According to PBEsol ΔSCF on r²SCAN+rVV10 geometries, a surface Ru atom (bonded to H and 9 Ru; level with the adsorbate-free surface's top heavy atom; one of 6 alike) beside the adsorbed product of the step H2 → H* + H* (H2 dissociates at a bond to H) on uncovered (0001) face of ruthenium (θ = 0.99 nm⁻²) (remark: the product may have lower forms) has an E_B(Ru 3d5/2) (E_F = 0, calibrated to one experimental line) of 279.69 eV and a Ru 3d5/2 CLS relative to the substrate component of -0.30 eV.